Computed values

Calculations on Ag15In4Al (P4/mmm) with DFT (r2SCAN) yield a mean atomic volume of 18.0 Å^3/atom. Calculations on Rb3CdNp2O9 (P-3m1) with r2SCAN shifted to the HSE06 gap yield a computed excess of the optical onset over the energy gap of 1.12 eV, a direct absorption edge (α = 10 μm⁻¹) of 3.97 eV, a direct absorption coefficient at 589 nm of 0.00 per μm and an ideal solar cell efficiency for a 0.5 μm thick absorber with direct absorption only of 1.0 %. With DFT (r2SCAN), we obtain for LaHf2Fe9 (R-3m) an average Bader volume of La of 19.5 Å3, an average Bader volume of Hf of 14.8 Å3 and an average Bader volume of Fe of 14.4 Å3. With DFT (r2SCAN), we obtain for YbCo5P3 (Pnma) a net magnetic moment μ of 0.30 Bohr magnetons per atom.